Lu₂RuZn in Amm2, #38 / DFT (r2SCAN) / calculated band gap: 0.0 eV
BrGa₂I in Amm2, #38 / r2SCAN+D4 / calculated least direct gap: 1.76 eV
B₂NTi₂ in R-3m, #166 / linear response in PBEsol / electron-phonon coupling λ: 0.60
Li₄Ni₃Zn₃ in R-3m, #166 / DFT (r2SCAN) / density: 5.45 g/cm³ / cohesive energy: 2.58 eV/atom / states at Fermi level: 0.439 per eV per atom
HgPt2Te2 in R-3m / r2SCAN+rVV10 / density: 12.37 g/cm³ / energy above competing phases: 127 meV/atom / cohesive energy: 3.80 eV/atom / states at Fermi level: 0.46 per eV per atom
AgCl₆Cs₂Y in Fm-3m, #225 / r2SCAN+rVV10 / lowest optical vibration at Γ: 21 cm⁻¹ / highest vibration at Γ, with the longitudinal shift: 311 cm⁻¹
In₂LaSn in P4/mmm, #123 / phonons alone in r2SCAN, at 300 K / mean free path of electrons at 300 K in r2SCAN: 7.6 nm
BiLiSe₂ in I4₁/amd, #141 / hybrid DFT (HSE06) / calculated least direct gap: 1.03 eV
antifluorite K₂O / vdW-DF-cx / calculated band gap: 1.9 eV
La₂Ru₃U in P6₃/mmc, #194 / DFT (r2SCAN) (remark: the magnetic order is undecided) / largest atomic moment: 0.36 μB / magnetisation: 0.03 T / size of the spin polarisation at Fermi level: 24 % / lead of parallel spins over the best other order: -0.1 meV per magnetic atom
AgMgO₂ in P6₃/mmc, #194 / DFT (r2SCAN) (remark: the magnetic order is undecided) / net magnetic moment: 0.1 μB/atom
BaH₂Pd in P4/mmm, #123, element: H / PET-MAD, harmonic (on a structure that the potential relaxed and DFT didn't) / lowest optical phonon at Γ (negative if imaginary) by a learned potential: 102 cm⁻¹ / highest phonon at Γ without the LO shift by a learned potential: 936 cm⁻¹ / lowest phonon among the waves that double the cell (negative if imaginary) by a learned potential: -638 cm⁻¹ / most imaginary phonon (negative, or 0 if there is none) by a learned potential: -638 cm⁻¹ / top of the phonon spectrum by a learned potential: 947 cm⁻¹
spinel HgIn₂S₄ / DFT (r2SCAN) / density: 5.66 g/cm³ / energy above competing phases: -27 meV/atom / cohesive energy: 3.08 eV/atom; vs measured: density 5.815 g/cm³ (spinel, X-ray density)
PtSbSr in P-6m2, #187 / DFT (r2SCAN) / ratio of the second-greatest to the greatest of the three principal plasma energies: 1
Ca₃Cu₂FeN₄ in P-4m2, #115 / DFT (PBEsol) / volume: 14 Å³/atom
Cs4TiGeO6 in Cmc21 / r2SCAN+rVV10 / calculated band gap: 4.4 eV
GaH₄Na in I4₁/a, #88 / DFT (r2SCAN) / strongest Raman line between 1500 and 3000 cm⁻¹: 1852 cm⁻¹ / scattering efficiency of the strongest Raman line between 1500 and 3000 cm⁻¹: 746.5 10⁻⁹ per cm and steradian / scattering efficiency of all the Raman lines between 1500 and 3000 cm⁻¹, longitudinal ones aside: 1073.1 10⁻⁹ per cm and steradian / share of the strongest Raman line between 1500 and 3000 cm⁻¹ in the spectrum's area: 48 %
Br₃Cl₂LaO₄ in C2/m, #12 / HSE06, on the structure from r2SCAN / electronic permittivity in HSE06: 3.86
Cd₃I₃Sb in Pm, #6 / r2SCAN+rVV10 / volume: 40 Å³/atom
NaO₆SbTi₂ in R3, #146 / a switching path (energies and Berry phases in r2SCAN) / ideal switching field: 17.9 MV/cm
K2Na2Se3S3 in P1 / r2SCAN+rVV10 / formation energy: -0.9 eV/atom
Al₃MgSr₂ in P6₃/mmc, #194 / DFT (r2SCAN) / formation energy: -0.2 eV/atom
AlCuP₄Sn₂ in I-42m, #121 / hybrid DFT (HSE06) / formation energy: -0.3 eV/atom
NaBiBr2F2 in Pmma / PBE+D3 / mean electron effective mass: 1.03 m_e
K₂MoO₃Se in C2/m, #12 / r2SCAN+rVV10 / formation energy: -2.0 eV/atom
Li5AlS4 in P21/m / a calculation of effective masses (r2SCAN on HSE06's structure, without spin-orbit coupling) / mean hole mass: 1.01 mₑ / density-of-states mass of the electrons: 0.60 mₑ / electron mass in the lightest direction: 0.35 mₑ / electron mass in the heaviest direction: 1.69 mₑ / electrons' distance to the next band at their edge: 1.12 eV / density-of-states mass of the holes: 2.01 mₑ
TlAlO2 in R32 / DFT (r2SCAN) / mean energy of the longitudinal polar phonons: 35 meV
SbSnTe in P3m1, #156 / DFT (r2SCAN) / volume: 33 Å³/atom
Au₂CsZn in R-3m, #166 / r2SCAN+rVV10 / volume: 29 Å³/atom
Br₂Li₅N in Immm, #71 / DFT (r2SCAN) / electronic permittivity: 3.45 / lowest optical vibration: 81 cm⁻¹ / highest vibration at Γ, with the longitudinal shift: 684 cm⁻¹ / frequency of Li in step with its own copies: 377 cm⁻¹
FO₂Sb in Cc, #9 / r2SCAN+D4 / volume: 12 Å³/atom
Be₂Ge₂Sr in I4/mmm, #139 / DFT (PBEsol) / volume: 17 Å³/atom